Simulation summary

LAK on r2SCAN geometries gives a Zn atom (neighbours O at 1.94, 1.99, 2.01 and 2.02 Å; nearest metal Zn at 2.92 Å; 2.48 Å from the defect) at interstitial H (charge 0; as H on metal; nearest metals Zn at 1.8 Å, Zn at 1.8 Å, Zn at 2.5 Å, Zn at 2.6 Å and Ga at 2.8 Å) in amorphous InGaZnO4 of low density (5.53 g/cm³) (remark: a learned potential made the glass; the structure isn't a minimum in HSE06; the isotropic part lacks core polarization; this form is never the stable one in HSE06) an a_iso(⁶⁷Zn) of -6.1 MHz, a ⁶⁷Zn HFC tensor principal value of least magnitude of -5.2 MHz, a ⁶⁷Zn hyperfine principal value (intermediate in magnitude) of -6.1 MHz and a principal ⁶⁷Zn HFCC (largest in magnitude) of -6.8 MHz.